First-principles data

amorphous Si4O5N2, reaction Si-N + HCl → Si-Cl + H-N of one molecule with one Si-N bond, at one 1.73 Å bond picked as typical, with the attacked Si bonded to 2 O and 2 N, and the leaving N to 3 Si at angles of 123° and 125° to the bond, with the molecule beside it, before it reacts by r2SCAN+rVV10 (remark: a learned potential made the glass) -> Si–N distance for the scissile bond (attacked to departing atom) 1.75 Å, internuclear distance r between the attacked silicon and the chlorine of the attacking molecule 2.97 Å, Cl(molecule)–H(transferred) distance 1.30 Å, distance of the transferred hydrogen atom from the leaving nitrogen atom 2.88 Å